reaction Ir(EtCp)(chd)* → Ir(chd)* + (EtCp)* on Ir(111) precovered with 7.4 O per nm², 1.61 nm² cell, chd: 1,3-cyclohexadiene by harmonic transition-state theory on optB88-vdW//rev-vdW-DF2 (remark: the same calculation in rev-vdW-DF2 missed its lab check on clean surfaces' barriers; includes a transfer of charge that depends on the cell, and is probably overstated; an adsorbed state may be short-lived; only an estimate, as no saddle converged; may be too fast, as any rise to the separated fragments isn't counted) => lg(k_fwd/s⁻¹) at 200 °C 3.8, lg(k_fwd/s⁻¹) at 300 °C 5.1, lg(k_fwd/s⁻¹) at 400 °C 6.0
the reaction HCOOH* → COOH* + H* on Rh(211) precovered with 1.7 acac per nm², 1.78 nm² cell, acac: acetylacetonate by harmonic transition-state theory on RPBE//rev-vdW-DF2 (remark: no saddle, as the path falls straight to the products) => lg(k_fwd/s⁻¹) at 200 °C 10.4, lg(k_fwd/s⁻¹) at 300 °C 10.7, lg(k_fwd/s⁻¹) at 400 °C 11.0, log10 kb (s⁻¹ per site, unit coverages) at 300 °C 3.0
reaction Ru(cymene)(tmm)* → Ru(tmm)* + cymene* on Ru(0001) precovered with 1.9 tmm per nm², 1.59 nm² cell, cymene: p-cymene, tmm: trimethylenemethane by harmonic transition-state theory on RPBE//rev-vdW-DF2 (remark: DFT didn't follow the whole path; may be too fast, as any rise to the separated fragments isn't counted; the reactant is unbound in this method, so this means little) => lg(k_fwd/s⁻¹) at 200 °C -6.7, lg(k_fwd/s⁻¹) at 300 °C -3.2, lg(k_fwd/s⁻¹) at 400 °C -0.7